[MS2] cubic Cs₂SiH₆ (No. 225), uniaxial strain ε = -1% along [001]: m_e* = 0.45 m0
[TM] orthorhombic CsHg₂GaTe₄ (No. 23): m_e* = 0.22 m0
[DFT-PBEsol] monoclinic Ga₃B₂As₄Sb (No. 8): m_e* = 0.31 m0
[GLLB-SC] triclinic C₄H₅IN₂O (No. 2), under 2 GPa (remark: doubtful): m_e* = 1.84 m0
[DFT-PBEsol] orthorhombic CsRbAu₂SSe (No. 38): m_e* = 0.25 m0
[DFT (LDA)] Ne (Im-3m), +3% biaxial strain in the (001) plane, other dimensions held: m_e* = 0.73 m0 [experiment: unstrained Ne (solid, Fm-3m): electron mass = 0.5 m_e (from Wannier series of methyl iodide impurity, impurity absorption spectra)]
[DFT-PBEsol] trigonal Cd₄HgZnTe₆ (No. 156), uniaxial strain ε = +1% along [0001] (remark: doubtful: the gap is so narrow that the bands may be inverted): m_e* = 0.03 m0
[DFT-HSE06] SrZnC2O6 (R-3): m_e* = 0.88 m0
[DFT-PBEsol] tetragonal Ba₂Al₂O₅ (No. 123), under 5 GPa: m_e* = 0.62 m0
[LAK] AgHgPS2O2 (C2) (remark: doubtful: it relaxed to a cell whose proportions differ from the given one's by over 8%): m_e* = 0.36 m0
[r2SCAN+D4+SOC] orthorhombic LiSb₃O₄Br₂ (No. 38): m_e* = 0.56 m0
[DFT-PBEsol] orthorhombic GaAl₄AsSb₄ (No. 44), under 3 GPa: m_e* = 0.12 m0
[PBEsol+U] CuScSe2 (P3m1): m_e* = 0.69 m0
[HLE17] tetragonal Fr₂NiH₄ (No. 139): m_e* = 0.61 m0
[rev-vdW-DF2] CuNCO (P21/m), +1.5% biaxial strain in the (001) plane (remark: doubtful): m_e* = 1.92 m0
[AM05] In2Al3As3Sb2 (Imm2): m_e* = 0.06 m0